An In atom (bonded to 6 O at 2.11 to 2.39 Å) in non-crystalline InGaZnO$_{4}$ formed by cooling at 3 kelvin per picosecond (quenched, defect-free, sample ID 7) was studied in r2SCAN with semicore states (remark: such values missed their lab check, which had only other elements; a learned potential made the glass), where its C_Q(¹¹⁵In) equals 263 MHz.